Simulation summary

Calculations on a Cl atom (bonded to Si) of intact adsorbed SiMeCl3 on clean (111) surface of rhodium (coverage 1.01 per nm²) with PBEsol ΔSCF on r²SCAN+rVV10 geometries (remark: its lab check passed, but had no case like this; at best metastable, as a reacted form is lower; the hole is probably overscreened in this small cell; a charge-transfer final state, so the main line may lie higher) yield a Cl 2p3/2 core-level binding energy (CLBE, Fermi-level reference, aligned to one measured peak) of 200.33 eV.
With r²SCAN ΔSCF on r²SCAN+rVV10 geometries, we obtain for a Cl atom (bonded to 2 Zn of the surface) of reacted SiHCl3 (split into Cl2HSi (on O) and Cl (on Zn)) on fluorinated wurtzite ZnO(101̄0) slab, 11.9 F per nm² (coverage 0.75 per nm²) (remark: its lab check passed, but had no case like this; the surface is metastable, as it has a lower form; other products may be lower) a Cl 2p3/2 BE (vs. E_vac of the adsorbate-free surface, one-point calibration to experiment) of 205.64 eV.
Calculations on a Cl atom (bonded to Hf, and to Hf of the surface) of intact adsorbed HfCp2Cl2 on OH-terminated m-HfO₂(1̄11) (terminal OH: 2.3 nm⁻², bridging OH: 2.3 nm⁻²) (coverage 0.76 per nm²) with PBEsol ΔSCF on r²SCAN+rVV10 geometries (remark: its lab check passed, but had no case like this) yield a Cl 2p3/2 BE (vs. E_vac of the adsorbate-free surface, one-point calibration to experiment) of 203.47 eV.
With RPBE ΔSCF on r²SCAN+rVV10 geometries, we obtain for a Cl atom (bonded to 3 Cu of the surface) of the adsorbed product of the step AlCl3 → AlCl2* + Cl* on clean (111) surface of copper (coverage 1.14 per nm²) (remark: its lab check passed, but had no case like this; the product may have lower forms) a Cl 2p3/2 core-level binding energy (CLBE, Fermi-level reference, aligned to one measured peak) of 198.37 eV.
Calculations on a Cl atom (bonded to Si of the surface) of reacted Cl2 (split into Cl (on Ge) and Cl (on Si)) on Si0.5Ge0.5(100), with OH on each dimer's Si and H on its Ge, on alternate sides of the row (coverage 0.82 per nm²) with HSE06 ΔSCF on r²SCAN+rVV10 geometries (remark: one random arrangement of the alloy; other products may be lower) yield a Cl 2p3/2 BE (vs. E_vac of the adsorbate-free surface, one-point calibration to experiment) of 203.67 eV.
With HSE06 ΔSCF on r²SCAN+rVV10 geometries, we obtain for a Cl atom (in Cl2H2O2V; bonded to V; accepting an H bond from O) of the adsorbed product of the step O-VOCl2* + H2O → O-VCl2(OH)2* (earlier: VOCl3 binds at O-H and loses Cl as HCl) on (101) face of alpha-cristobalite SiO₂ carrying 4.9 hydroxyls per square nanometre as single silanols (coverage 0.61 per nm²) (remark: its lab check passed, but had no case like this; the product may have lower forms) a Cl 2p3/2 BE (vs. E_vac of the adsorbate-free surface, one-point calibration to experiment) of 204.22 eV.
With r²SCAN ΔSCF on r²SCAN+rVV10 geometries, we obtain for a Cl atom (bonded to Si of the surface) of reacted PCl3 (split into Cl2P (on Si) and Cl (on Si)) on Si(100)(2×1) with 0.5 ML OH and 0.5 ML H paired on each dimer, with OH confined to one side of the row (coverage 0.85 per nm²) (remark: its lab check passed, but had no case like this; the surface is metastable, as it has a lower form; other products may be lower) a Cl 2p3/2 BE (vs. E_vac of the adsorbate-free surface, one-point calibration to experiment) of 203.90 eV.
Calculations on a Cl atom (in Cl3Si; bonded to Si; one of 2 alike) of reacted SiCl4 (split into Cl3Si (on Cu and O) and Cl (on Cu)) on clean (111) surface of Cu₂O (coverage 0.81 per nm²) with r²SCAN ΔSCF on r²SCAN+rVV10 geometries (remark: its lab check passed, but had no case like this; another termination may be more stable; the surface is metastable, as it has a lower form; includes a rearrangement of the slab; other products may be lower; less sure, as electrons probably drifted into a level that the hole pulls down) yield a Cl 2p3/2 BE (vs. E_vac of the adsorbate-free surface, one-point calibration to experiment) of 205.55 eV.
Calculations on a Cl atom (bonded to Hf, and to 2 La of the surface) of intact adsorbed HfCl4 on bare (0001)-oriented slab of hexagonal La₂O₃ (coverage 0.83 per nm²) with PBEsol ΔSCF on r²SCAN+rVV10 geometries (remark: its lab check passed, but had no case like this; a little less sure, as it converged slowly) yield a Cl 2p3/2 BE (vs. E_vac of the adsorbate-free surface, one-point calibration to experiment) of 203.37 eV.
With PBEsol ΔSCF on r²SCAN+rVV10 geometries, we obtain for a Cl atom (bonded to 2 Ga of the surface) of reacted Cl2 (split into Cl (on O) and Cl (on Ga)) on adsorbate-free β-Ga₂O₃(010) (coverage 0.73 per nm²) (remark: its lab check passed, but had no case like this; the surface is metastable, as it has a lower form; other products may be lower) a Cl 2p3/2 BE (vs. E_vac of the adsorbate-free surface, one-point calibration to experiment) of 205.49 eV.